{"formula": "SiH2(CH3)2* → SiH2CH3* + CH3* on Ru(0001)", "xc": "RPBE//rev-vdW-DF2", "remark": "it probably has a faster way to split; only an estimate, as no saddle converged; a reactant or product has no intact minimum", "transition-state energy relative to the gas-phase reactant [eV]": -0.93}
{"formula": "the reaction HCOOH* → CHOH* + O* on Mo(110) precovered with 7.1 F per nm²", "case": "1.12 nm² cell", "xc": "optB88-vdW//rev-vdW-DF2", "remark": "the same calculation in rev-vdW-DF2 missed its lab check on clean surfaces' barriers; the barrier may be too high, as the path starts above the reactants' lowest state; the layer rearranges into a higher form than its reference, and a lower one may exist; any barrier to entering the layer is left out", "transition-state energy relative to the gas-phase reactant [eV]": -0.91}
{"formula": "the reaction RhCl(PF3)2* → RhCl(PF3)* + PF3* on Rh(111) precovered with 10.2 Si per nm²", "case": "1.57 nm² cell", "xc": "optB88-vdW//rev-vdW-DF2", "remark": "the same calculation in rev-vdW-DF2 missed its lab check on clean surfaces' barriers; the surface itself rearranges; only an estimate, as no saddle converged", "transition-state energy relative to the gas-phase reactant [eV]": -3.32}